Computed values

r2SCAN meta-GGA gives GdVRu4Si3 (P4/nmm) an elastic modulus (E) of 274 GPa.

r2SCAN meta-GGA predicts that NbW8Mo (R3m) has an elastic modulus (E) of 372 GPa.

r2SCAN+rVV10 gives TlPrHgTe3 (R3m) an elastic modulus (E) of 32 GPa.

r2SCAN+rVV10 gives AgAuHgP2 (Cmcm) an elastic modulus (E) of 57.6 GPa.

r2SCAN+rVV10 gives Ca3MnO4 (Cmc2_1) an elastic modulus (E) of 119 GPa.

r2SCAN+rVV10 gives HgTi2N2Cl4 (P21/c) an elastic modulus (E) of 41 GPa.

r2SCAN meta-GGA gives CeO (Fm-3m) an elastic modulus (E) of 216 GPa.

r2SCAN meta-GGA predicts that LaVO4 (P3121) has an elastic modulus (E) of 78 GPa.

r2SCAN+rVV10 gives RbTi(CO3)2 (R-3m) an elastic modulus (E) of 87 GPa.

r2SCAN+U gives Cd2VO3(PO4) (P2_1/m) an elastic modulus (E) of 98 GPa.

r2SCAN meta-GGA predicts that BaTl (Pm-3m) has an elastic modulus (E) of 38 GPa.

r2SCAN meta-GGA gives Li2Mg5Ni3O10 (P-1) an elastic modulus (E) of 271 GPa.

r2SCAN meta-GGA gives Gd3CoGa5 (P-62m) an elastic modulus (E) of 137 GPa.

r2SCAN meta-GGA predicts that LiIrPtGa4 (P4/mmm) has an elastic modulus (E) of 100 GPa.